an antiparallel bilayer of HfSe2 sliding from AbC AcB to AbC BaC stacking, at -2% biaxial strain, sites lettered from the bottom, anions in capitals | DFT (LDA) (remark: the same calculation in r2SCAN+rVV10 missed its lab check; rough, as the gap is nearly or fully closed) | width of a shear domain wall (Frenkel-Kontorova model): 4.43 nm
parallel bilayer MoSe2 on the sliding pathway with initial state AbA BcB and final state AbA CaC, compressed along the stacking direction at 8 GPa, stacking written bottom first, anions in caps | rev-vdW-DF2 (remark: the same calculation in r2SCAN+rVV10 missed its lab check; sensitive to the choice of valence shells) | width of a shear domain wall (Frenkel-Kontorova model): 1.89 nm
parallel-stacked bilayer BN sliding from the Ab Bc to the Ab Ca configuration, compressed along the stacking direction at 2 GPa, stacking written bottom first, anions in caps | r²SCAN+rVV10 (remark: this method missed its lab check) | width of a shear domain wall (Frenkel-Kontorova model): 5.48 nm